Gd16Ga8O35 [P1] / r2SCAN / density: 6.92 g/cm³
Na2Cd15Si8O32 [#2] / r2SCAN / density: 5.46 g/cm³ / energy above competing phases: 28 meV/atom / cohesive energy: 4.64 eV/atom
Ta16CuGe4C8Se8 [#160] / r2SCAN / density: 11.06 g/cm³ / energy above competing phases: 27 meV/atom / cohesive energy: 6.85 eV/atom / states at Fermi level: 0.27 per eV per atom
W2Fe3Si [#194] / r2SCAN / density: 12.33 g/cm³ / energy above competing phases: -8 meV/atom / cohesive energy: 5.92 eV/atom / states at Fermi level: 0.51 per eV per atom